Computed values

[HSE06] O vacancy–NH complex near the amorphous SiO2/amorphous InGaZnO4 interface (model 2), distance from interface 2 into the amorphous InGaZnO4: 1.3 Å (remark: one site in one model; includes a wider rearrangement of the stack; its depth differs with its charge; this method missed its lab check): +2/0 trap level above the valence band edge of amorphous InGaZnO4 = 1.49 eV
[r2SCAN] Mg on Ga's site with added H near the interface of amorphous Al2O3 on amorphous InGaZnO4, 2.3 Å into the amorphous InGaZnO4 from interface 1 (remark: one site in one model; one charge is only metastable; includes a wider rearrangement of the stack; the same calculation in HSE06 missed its lab check): +1/0 trap level above the valence band edge of amorphous InGaZnO4 = -0.26 eV